the reaction Ni(iPr-amd)* → Ni* + iPr-amd* on Si-terminated NiSi2(111), iPr-amd: N,N'-diisopropylacetamidinate
functional: rev-vdW-DF2
remark: this method missed its lab check; the surface itself rearranges; the barrier may be too low, as DFT didn't follow the whole path
forward barrier Ea,fwd, referenced to the adsorbed reactant: 1.52 eV

decomposition of adsorbed SiH₃SiH₂SiH₂ to adsorbed SiH₃SiH₂ and adsorbed SiH₂ on Co/Si-terminated CoSi(100)
functional: optB88-vdW//rev-vdW-DF2
remark: the same calculation in rev-vdW-DF2 missed its lab check; an adsorbate has partly split; only an estimate, as no saddle converged
forward barrier Ea,fwd, referenced to the adsorbed reactant: 0.59 eV

bond scission of adsorbed CH₃C(C)CH₃ that gives CH₃C(C)CH₂* and H* on tungsten (110)
functional: rev-vdW-DF2
remark: this method missed its lab check
forward barrier Ea,fwd, referenced to the adsorbed reactant: 0.48 eV

the reaction CHCHO* → C2H2* + O* on Rh(211)
functional: r²SCAN+rVV10//rev-vdW-DF2
remark: the same calculation in rev-vdW-DF2 missed its lab check; the slab's lower magnetic state isn't used
forward barrier Ea,fwd, referenced to the adsorbed reactant: 0.58 eV

reaction hfac* → CHC(CF3)O* + CF3CO* on Ru(0001), hfac: hexafluoroacetylacetonate
functional: r²SCAN+rVV10//rev-vdW-DF2
remark: the same calculation in rev-vdW-DF2 missed its lab check
forward barrier Ea,fwd, referenced to the adsorbed reactant: 0.82 eV

the reaction Al(N(CH3)2)Cl* → Al(N(CH3)2)* + Cl* on Al/Co-terminated CoAl(110)
functional: rev-vdW-DF2
remark: this method missed its lab check
forward barrier Ea,fwd, referenced to the adsorbed reactant: 0.48 eV

the reaction RuH(PF3)2* → Ru(PF3)2* + H* on Al-terminated RuAl(100)
functional: rev-vdW-DF2
remark: this method missed its lab check
forward barrier Ea,fwd, referenced to the adsorbed reactant: 0.88 eV

reaction cyclo[C(CH3)CH2CH2CH2CH2]* → cyclo[C(CH3)CH2CH2CH2CH]* + H* on Si-terminated ZrSi2(021) (axes c < a < b)
functional: rev-vdW-DF2
remark: this method missed its lab check
forward barrier Ea,fwd, referenced to the adsorbed reactant: 1.29 eV

reaction Mo(CH3NCH2)(N(CH3)2)* → Mo(N(CH3)2)* + CH3NCH2* on Mo/N-terminated β-Mo2N(001)
functional: rev-vdW-DF2
remark: this method missed its lab check; the saddle has no imaginary mode on a rigid slab
forward barrier Ea,fwd, referenced to the adsorbed reactant: 1.31 eV

cleavage of hydrogen from surface-bound CH₃CC, with CH₂CC and H both staying adsorbed, on tetragonal MoSi₂(112) terminated by silicon
functional: RPBE//rev-vdW-DF2
remark: the surface itself rearranges
forward barrier Ea,fwd, referenced to the adsorbed reactant: 1.86 eV

AlHI₂* dissociation to AlHI* + I* on the NiAl(110) surface exposing both Al and Ni
functional: r²SCAN+rVV10//rev-vdW-DF2
remark: the same calculation in rev-vdW-DF2 missed its lab check
forward barrier Ea,fwd, referenced to the adsorbed reactant: 0.05 eV
transition-state level on the energy profile, with the gas-phase reactant as zero: -2.45 eV

decomposition of adsorbed CH₂C(CH₂)N to adsorbed CH₂CN and adsorbed CH₂ on Ni/Si-terminated NiSi(111)
functional: RPBE//rev-vdW-DF2
remark: the surface itself rearranges
forward barrier Ea,fwd, referenced to the adsorbed reactant: 2.02 eV

bond scission of adsorbed SiH(CH₃)₃ that gives Si(CH₃)₃* and H* on iridium (111)
functional: optB88-vdW//rev-vdW-DF2
remark: the same calculation in rev-vdW-DF2 missed its lab check; the path may rise further; it probably has a faster way to split; only an estimate, as no saddle converged
forward barrier Ea,fwd, referenced to the adsorbed reactant: 0.17 eV
transition-state level on the energy profile, with the gas-phase reactant as zero: -0.37 eV

cleavage of adsorbed TiHN into adsorbed TiH and one N adatom on the (N,Ti)-terminated (100) face of TiN
functional: r²SCAN+rVV10//rev-vdW-DF2
remark: the same calculation in rev-vdW-DF2 missed its lab check; the saddle has no imaginary mode on a rigid slab
forward barrier Ea,fwd, referenced to the adsorbed reactant: 3.26 eV

the reaction CH3CH2CH2* → CH3CHCH2* + H* on Mo(110)
functional: RPBE//rev-vdW-DF2
forward barrier Ea,fwd, referenced to the adsorbed reactant: 0.34 eV

the reaction Al(N(CH3)3)* → Al* + N(CH3)3* on Al/Ir-terminated IrAl(110)
functional: rev-vdW-DF2
remark: this method missed its lab check
forward barrier Ea,fwd, referenced to the adsorbed reactant: 1.15 eV